Simulation summary

cubic Sn2Zr6C (space group Fm-3m, #225) / r²SCAN / Zr 4d orbital occupancy per atom: 3.1 / zirconium 4d band centre (filled states only, Fermi level at zero): -1.80 eV / Sn 5s orbital occupancy per atom: 1.3 / tin 5s band centre (filled states only, Fermi level at zero): -8.09 eV / Sn 5p orbital occupancy per atom: 3.1 / tin 5p band centre (filled states only, Fermi level at zero): -2.91 eV
triclinic C3H10ClN3S (space group P-1, #2) / r2SCAN+rVV10 / shortest H–N distance: 1.03 Å / shortest C–H distance: 1.09 Å / shortest C–N distance: 1.18 Å / shortest C–S distance: 1.63 Å / shortest H–Cl distance: 2.14 Å
half-Heusler PdMnTe / r²SCAN / highest spin moment in any atom-centred sphere: 4.36 Bohr magnetons
orthorhombic AlPd2Ba5O11 (space group Pnma, #62) / HSE06 / computed lowest direct bandgap: 0.72 eV
Sc2Ir3Ge (space group R-3m) / r²SCAN / Sc 3d orbital occupancy per atom: 1.8 / scandium 3d band centre (filled states only, Fermi level at zero): -2.47 eV / Ir 5d orbital occupancy per atom: 8.1 / iridium 5d band centre (filled states only, Fermi level at zero): -3.08 eV / Ge 4s orbital occupancy per atom: 1.4 / germanium 4s band centre (filled states only, Fermi level at zero): -10.17 eV
In4Bi5 (space group C2/m) / r2SCAN+rVV10 / bismuth 6p band centre (filled states only, Fermi level at zero): -2.61 eV
ScMgIr4Ga2 (space group P4/mmm) / r²SCAN / C_abs/V of a small sphere in water (400–700 nm): 14 μm²/μm³ / C_abs/V of a small sphere in water (700–1350 nm): 6.5 μm²/μm³
tetragonal Al2Cu2La (space group I4/mmm, #139) / r²SCAN / reflectance trough wavelength: 540 nm / reflectance at the local minimum of the reflection spectrum: 43 %
orthorhombic Sn4IrRhCa2 (space group Amm2, #38), Mössbauer signal from 193Ir nuclei / r²SCAN / Ir isomer shift relative to Ir metal: -0.22 mm/s
hexagonal AlAuY (space group P-6m2, #187) / r²SCAN / density of electronic states at εF: 0.35 per eV per atom
tetragonal Fe5Nb3B2 (space group P4/mbm, #127) / r²SCAN / magnetization M: 0.04 μ_B/atom
tetragonal Zn5AgZr4 (space group P4/mmm, #123) / r²SCAN / stiffness coefficient c11: 135 GPa / stiffness coefficient c12: 100 GPa / stiffness coefficient c13: 97.6 GPa / stiffness coefficient c33: 141 GPa / stiffness coefficient c44: 64.3 GPa / stiffness coefficient c66: 80.3 GPa
tetragonal InRu4Hf5 (space group P4/mmm, #123) / r²SCAN / perceptual lightness L*: 77 / a* (CIELAB colour): 0.00 / b* coordinate in CIELAB colour space: 5 / C* (CIELAB color): 5
triclinic KH2C10O8S4 (space group P-1, #2) / r²SCAN / reflectance (λ = 450 nm): 14 % / reflectance (λ = 550 nm): 16 % / reflectance (λ = 633 nm): 13 % / reflectance (λ = 650 nm): 12 %
monoclinic C4H10Cl2N2NiO2 (space group P2_1/c, #14) / r2SCAN+rVV10 / magnetisation μ0M: 0.10 T
hexagonal Hf3GeN2 (space group P6_3/mmc, #194) / r²SCAN (remark: metallic, and in good metals electrons carry most of the heat) / ratio of bulk modulus to shear modulus: 1.85 / longitudinal speed of sound: 5.31 km/s / shear-wave speed cs: 2.97 km/s / average sound speed v_avg: 3.31 km/s / Debye temperature θD: 410 K / glass limit of κ_lat: 1.1 W m-1 K-1